Computed values

| Formula | Case | Theory | Total intrinsic atomic orbital (IAO) charge on the outer waters [e] |
|---|---|---|---|
| water-solvated [Hf(C5H7O2)2(OH)2(H2O)] complex | pentagonal bipyramidal, singlet, ligand bound by 4 carbonyl O; ligand, in any protonation state: acetylacetonate | ωB97M-V/SMD//B3LYP-D4 with 12 explicit outer waters | -0.19 |
| water-solvated [TaO(C5H7O2)2(OH)] complex | octahedral, singlet, ligand bound by 4 carbonyl O; ligand, in any protonation state: acetylacetonate | ωB97M-V/SMD//B3LYP-D4 with 12 explicit outer waters | -0.19 |
| [Cu(C3H4N2)3(H2O)2]2+ cation in aqueous media | square pyramidal, doublet, ligand bound by 3 ring N, protonated at ring N ×3; ligand, in any protonation state: imidazole | ωB97M-V/SMD//B3LYP-D4 with 12 explicit outer waters | 0.39 |
| aqueous [TeO2(C2H4NO2)(OH)3]²⁻ ion | octahedral, singlet, ligand bound by 1 amine N; ligand, in any protonation state: glycinate | ωB97M-V/SMD//B3LYP-D4 with 12 explicit outer waters | -0.63 |
| water-solvated [Cu(C3H5O3)(H2O)2] complex | T-shaped, singlet, ligand bound by 1 carboxyl O, protonated at alcohol O; ligand, in any protonation state: L-lactate | ωB97M-V/SMD//B3LYP-D4 with 12 explicit outer waters | -0.02 |
| aqueous [Zn(C2H3O2)3(H2O)3]⁻ ion | octahedral, singlet, ligand bound by 3 carboxyl O; ligand, in any protonation state: acetate | ωB97M-V/SMD//B3LYP-D4 with 12 explicit outer waters | -0.34 |
| aqueous [Co(C2H3O2)(OH)(H2O)4]⁺ | octahedral, singlet, ligand bound by 1 carboxyl O; ligand, in any protonation state: acetate | ωB97M-V/SMD//B3LYP-D4 with 12 explicit outer waters | 0.35 |
| aqueous [Hf(C3H6NO3)(OH)3(H2O)] | octahedral, singlet, ligand bound by 1 alcohol O and 1 carboxyl O, protonated at amine N; ligand, in any protonation state: L-serinate | ωB97M-V/SMD//B3LYP-D4 with 12 explicit outer waters | -0.08 |